Simulation summary

According to GGA-PBEsol, a (100)-oriented surface of SrAu5Ga in I-4m2 (10.7 Å slab) has a calculated energy gap of 0.0 eV.
According to HSE, a (111) film of TiRh3 (about 13 Å thick, with Ir for the outermost Rh) has a calculated energy gap of 0.0 eV.
According to HISS, a (010)-oriented surface of Sr2Sc2O5 in C2/m (8.2 Å slab) has a calculated energy gap of 4.7 eV.
At the HSE level, the (100) surface of CuTa2O6 in P-1 (14.6 Å film) (remark: not the ground state) shows a calculated energy gap of 3.3 eV. Experimentally, bulk CuTa2O6 (phase not stated) has a band gap of 2.4 eV (approximate).
At the HSE level, a (100)-oriented surface of MgSc2Pt2 in P4/mbm (14.9 Å slab) shows a calculated energy gap of 0.0 eV.
At the r²SCAN level, Pb3GeTe12 in I4/mmm shows a calculated energy gap of 0.0 eV.
At the HSE level, TaNb2Mo3 in Cmm2 shows a calculated energy gap of 0.0 eV.
At the GGA-PBEsol level, In2Ga2STe5 in Cm shows a calculated energy gap of 0.0 eV.
According to HSE, a (100)-oriented surface of Nb4CrN5 in I4/m (10.3 Å slab) has a calculated energy gap of 0.0 eV.
According to r²SCAN, CdHg5S2Se4 in P1 has a calculated energy gap of 0.0 eV.
At the GGA-PBEsol level, a (100)-oriented surface of Hf6CN5 in C2/m (6.8 Å slab) shows a calculated energy gap of 0.0 eV.
According to rev-vdW-DF2, a (11-20)-oriented surface of SrCu3 in R-3m (6.2 Å slab) has a calculated energy gap of 0.0 eV.